Calculated properties

Task: estimate the PET-OMat-S (machine-learned potential) result for the (001) surface of brezinaite (Cr3S4) (C2/m) (10.8 Å film).
Answer: E_surf 1.24 J/m2

Task: estimate the PW91 result for Ga on the Al site in orthorhombic MoNiCuAl (Pmmm) (25% Ga-doped).
Answer: density of states N(E) averaged over approximately EF ± 0.4 eV 0.956 states/eV per atom